Crystal; Space group; Case; Functional; Remark; Result
C2 N1 P1 Ta2 Zr2; P4/mmm; 1/1 superlattice; LAK; -; electronic density of states near the Fermi level (within about 0.4 eV) 0.330 states/eV per atom
O3 Pb1 Zr1; P4mm; -; HSE03; -; calculated band-gap energy 3.01 eV
ScGaS3; -; sheet, two layers, parallel, S over S; PBE+D3(BJ); -; "unit cell dimension a 3.691 angstrom; avg. NN distance r_NN 2.339 angstrom; thickness d from the bottommost to the topmost atom 15.61 angstrom; distance between the centres of the two layers 9.575 angstrom"
Ge1 Hg2 N4 Si1; P3m1; 2/2 superlattice; DFT-PBEsol; doubtful; electronic density of states near the Fermi level (within about 0.4 eV) 0.127 states/eV per atom
Ag1 Mg1 Y1; P6_3/mmc; -; PET-MAD-S 1.6 (machine-learned potential); -; "G_VRH 18.40 GPa; Hill-averaged Young's modulus 49.47 GPa; max. Γ phonon freq. (computed cell) 257.2 cm⁻¹; Poisson's ratio ν_H in the Hill approximation 0.344; polycrystalline longitudinal sound velocity 3.829 km/s; speed of sound (shear waves, polycrystal) 1.867 km/s"
Pd1 Pt1 Si4 Zr2; Pm; 2/2 superlattice; DFT-PBEsol; -; "ρ_calc 8.016 g/cm^3; avg. NN distance r_NN 2.566 angstrom; unit cell dimension a 5.801 angstrom; b 4.030 angstrom; lattice parameter c 10.57 angstrom; conventional unit cell angle β 90.01 deg"
Ge2 S3 Se4 Sn2 Te1; P3m1; 2/2 superlattice; r2SCAN+D3(BJ); -; atomic volume 23.9 Å³ per atom
Li3PSe2S2; Fmm2; 1 + 1 superlattice; DFT-PBE; -; atomic volume 21.6 Å³ per atom
ordered SnS1.5Te0.5; C2; -; DFT-PBEsol; -; atomic volume 30.2 Å³ per atom
Nb1 O1 S1; -; ultrathin sheet; optB86b-vdW; doubtful; workfunction 6.12 eV
Hf1 S1 Se1; P-3m1; 4/4 superlattice; PET-OMAD-S+D3(BJ) (machine-learned potential); -; atomic volume 21.3 Å³ per atom
I1 P1 Zn2; -; ultrathin sheet; PBE+D3(BJ); -; "unit cell dimension a 4.040 angstrom; avg. NN distance r_NN 2.407 angstrom; thickness d from the bottommost to the topmost atom 3.813 angstrom"